## BaCuSn₂ (Cmcm), (110) face, Ba termination above Sn
DFT-r2SCAN results
WF: 2.7 eV